| compound | space group | system | functional | remark | result |
|---|---|---|---|---|---|
| NiAl | #221 | randomly placed interstitial H atoms, 6.1 per 100 lattice sites | DFT (PBEsol) | - | RMS atomic displacement from lattice sites 0.06 Å; largest principal strain against the perfect crystal at equal volume (in any cell, uncertain by up to 2 points) 0.3 %; average CN (interstitial–Ni) 2; average CN (interstitial–Al) 0.1 |
| RuCp2 adsorbed on fluorinated rutile SnO2(110), with 4.7 terminal F and 4.7 bridging F per nm² | - | coverage 0.78 per nm², intact | RPBE-D3//r²SCAN+rVV10 | not checked against measurements; the gap nearly closes, so it's sensitive to the cell and method; depends on the slab's thickness | E_slab+ads − E_slab − E_ads,free -1.50 eV |
| amorphous SiO₂ with a surface OH concentration of 4.1 per nm² | - | reaction O-H* + O-Hf(NEt2)3* → (O)2Hf(NEt2)2* + HNEt2 (later ligand exchange; following O-H* + Hf(NEt2)4 → O-Hf(NEt2)3* + HNEt2; the grafted Hf is bonded to one O of the surface), 1.45 nm² cell | RPBE//r²SCAN+rVV10 | r2SCAN+rVV10 missed its lab check on barriers; may be largely strain; one patch of a glass that a learned potential made | activation energy 0.65 eV; ΔE‡_rev (adsorbed products) 0.73 eV; E_a,overall incl. desorption (largest energy increase from any state to a later one) 0.65 eV |
| GeH₄ adsorbate on a bare β-Ga₂O₃(010) slab | - | coverage 0.73 per nm², reacted: split into GeH3 (on O) and H (on Ga), 1 Ge-H bond opened | r²SCAN+rVV10 | not checked against measurements; the surface is metastable, as it has a lower form; other products may be lower | E_ads for reactive adsorption from the gas phase (negative if exothermic) -1.77 eV |
| amorphous InGaZnO₄ cooled from the melt at 270 K/ps | - | O atom (bonded to 1 In and 2 Ga; 3.69 Å from the defect) at an O vacancy holding one H (charge -1; as H on metal; the missing O was bonded to 1 In, 1 Ga and 2 Zn; nearest metals Ga at 1.9 Å, Zn at 2.4 Å, Zn at 2.5 Å, In at 2.9 Å and Ga at 3.4 Å) | DFT (r2SCAN) | not checked against measurements; a learned potential made the glass; it may ionize in a larger cell; metals trap two of the electrons, and in HSE06 such forms are almost never as stable as charge +1; without the cell's charged background, about 0.2 eV higher per unit of positive charge; with the core hole its sign may differ | initial-state O 1s binding energy relative to the average for oxygen in the defect-free film 0.61 eV; ΔE_B(O 1s, initial state) with respect to the same site in the defect-free cell -0.07 eV |
| a (001) superlattice of anatase TiO2 and GeO2 | - | 2 and 2 cation planes in turn, stress-free, space group P21/m | r²SCAN+rVV10 | not checked against measurements | O character of the VBM 0.97; normalized projection of the CBM onto Ti atoms 0.98 |
| Pt₂Al₃ | #164 | off-center Cl on Pt's site | LAK + defect scattering theory | not checked against measurements | average residual resistivity per at.% over crystal directions, dilute limit 35.4 μΩ cm per at.% |
| wurtzite GaN | P63mc | interstitial O, net spin 1 μB at charge -1 and 0 μB at charge -2, in a metastable form at charge -1 | HSE06 + one-dimensional multiphonon theory | one charge is never the lowest (negative U); the carrier changes its orbital on the way; from an extrapolated curve; other routes probably dominate; depends on where the coupling is taken; such values missed their lab check badly, and real capture can be far faster | direct multiphonon hole capture cross-section at 300 K, charge state -2 4.6e-19 cm²; direct multiphonon hole capture cross-section at 150 K, charge state -2 1.9e-19 cm²; direct multiphonon hole capture cross-section at 450 K, charge state -2 1.4e-18 cm²; hole capture coefficient C_p at 300 K by direct multiphonon capture, initial charge state -2 4.6e-12 cm³/s; local Arrhenius activation energy of the cross-section for capturing a hole at charge -2, near 300 K 0.06 eV |
| gaseous IrFCl2⁺ | - | doublet, cation of: dichlorofluoroiridium | ωB97X-D3(BJ) | a ground state's spin is unsure | Ir-F internuclear distance 1.772 Å; length of the shortest bond between central Ir and ligand Cl 2.086 Å; center-to-ligand d_max(Ir–Cl) 2.112 Å; bond angle ∠(Cl–Ir–Cl) 109 degrees; minimum bond angle θ(Cl–Ir–F) 118 degrees; maximum Cl–Ir–F valence angle 133 degrees |
| Ca₅Ag₃ | #140 | r2SCAN structure | hybrid DFT (HSE06) | - | Sharvin conductance per unit area through the (001) plane 0.356 ×10¹⁵ S/m²; Sharvin conductance per unit area through the (100) plane 0.393 ×10¹⁵ S/m²; Sharvin conductance per unit area through the (110) plane 0.390 ×10¹⁵ S/m²; Sharvin conductance per unit area through the (101) plane 0.388 ×10¹⁵ S/m²; Sharvin conductance per unit area through the (111) plane 0.388 ×10¹⁵ S/m² |
| fluorine-assisted abstraction NH₃* + F* → NH₂* + HF* on Ni-terminated δ-Ni₂Si(100) (axes b < a < c) | - | - | r²SCAN+rVV10//rev-vdW-DF2 | the same calculation in rev-vdW-DF2 missed its lab check | E_TS − E_IS, with the reactants adsorbed separately as the initial state 1.11 eV |
| amorphous indium gallium zinc oxide with an atomic ratio of In:Ga:Zn = 4:1:1 | - | O atom (bonded to 1 In, 1 Ga and 2 Zn; 3.67 Å from the defect) at interstitial H (charge -1; as a hydroxyl; nearest metals In at 2.6 Å, In at 2.6 Å, Zn at 2.7 Å, In at 2.8 Å and In at 2.8 Å) | DFT (r2SCAN) | such values missed their lab check; a learned potential made the glass; metals trap two of the electrons, and in HSE06 such forms are almost never as stable as charge +1 | ¹⁷O quadrupolar coupling constant C_Q -2.98 MHz; electric field gradient asymmetry parameter 0.84 |
| N_Mo defect 2.1 Å below the Mo(110) surface | - | N relaxes off the site | BEEF-vdW on rescaled rev-vdW-DF2 geometries | the same calculation in rev-vdW-DF2 missed its lab check on pure metals | substitution energy of N for Mo (N referenced to gas-phase NH₃ minus 3/2 H₂, Mo to solid Mo) 2.38 eV; segregation energy ΔE_seg referenced to a like site 4.4 Å beneath the surface (negative values favour this site) -0.17 eV |
| Mg atom dissolved interstitially in amorphous Al₃O₃N | - | charge +2, mean over cells | PBEsol on r²SCAN geometries | not checked against measurements; a learned potential made the glass; a lower path may be missing | migration energy barrier to a distance of 10 Å, referenced to the lowest site 2.38 eV |
| gaseous InCl(NEt2) | - | name: chloro(diethylamido)indium | ωB97M-V without VV10//ωB97X-D3(BJ) | - | dipole moment 4.23 D |
| metathesis reaction TaCl₅ + Al(C₂H₅)₃ → Ta(C₂H₅)Cl₄ + Al(C₂H₅)₂Cl in the gas phase | - | - | transition-state theory with Eckart tunneling on r²SCAN-D4//ωB97X-D3(BJ) | not checked against measurements; overstated, as the saddle lies below the reactants | log₁₀ of the second-order rate constant (cm³ molecule⁻¹ s⁻¹) in the infinite-pressure limit at 100 °C -9.7; log₁₀ of the second-order rate constant (cm³ molecule⁻¹ s⁻¹) in the infinite-pressure limit at 200 °C -10.5; log₁₀ of the second-order rate constant (cm³ molecule⁻¹ s⁻¹) in the infinite-pressure limit at 300 °C -11.4; log₁₀ of the second-order rate constant (cm³ molecule⁻¹ s⁻¹) in the infinite-pressure limit at 400 °C -12.0 |